Calculated properties

Formula  System  Theory  Remark  Result
SiHCl(a) → SiCl(a) + H(a) on the Rh(211) facet  -  harmonic transition-state theory on r2SCAN+rVV10//rev-vdW-DF2  the same calculation in rev-vdW-DF2 missed its lab check on barriers; the slab's lower magnetic state isn't used  log10 of the forward rate constant in s⁻¹ at 200 °C 12.0; log10 of the forward rate constant in s⁻¹ at 300 °C 12.1; log10 of the forward rate constant in s⁻¹ at 400 °C 12.3; log10 kb (s⁻¹ per site, unit coverages) at 300 °C 0.9
dissociation of SiClOC(CH₃)(CHC(CH₃)(O))* into acac* and SiCl* on Si-terminated IrSi(011) (b < a < c setting)  acac: acetylacetonate  harmonic transition-state theory on r2SCAN+rVV10//rev-vdW-DF2  the same calculation in rev-vdW-DF2 missed its lab check on barriers  log10 of the forward rate constant in s⁻¹ at 200 °C -0.8; log10 of the forward rate constant in s⁻¹ at 300 °C 1.9; log10 of the forward rate constant in s⁻¹ at 400 °C 3.8; log10 kb (s⁻¹ per site, unit coverages) at 300 °C 8.9
HF_ads → F_ads + H_ads on the (0001) surface of cobalt  -  harmonic transition-state theory on RPBE//rev-vdW-DF2  -  log10 of the forward rate constant in s⁻¹ at 200 °C 5.2; log10 of the forward rate constant in s⁻¹ at 300 °C 6.3; log10 of the forward rate constant in s⁻¹ at 400 °C 7.1; log10 kb (s⁻¹ per site, unit coverages) at 300 °C 3.4; log₁₀ of the surface reaction probability per collision from the gas phase at 300 °C -6.8
reaction CH₃CCH₃* + O* → CH₃CCH₂* + OH* on the W(110) surface  -  harmonic transition-state theory on RPBE//rev-vdW-DF2  -  200 °C forward rate constant per site at unit coverages, log10(k/s⁻¹) 0.8; 300 °C forward rate constant per site at unit coverages, log10(k/s⁻¹) 2.9; 400 °C forward rate constant per site at unit coverages, log10(k/s⁻¹) 4.4; log10 kb (s⁻¹ per site, unit coverages) at 300 °C 4.1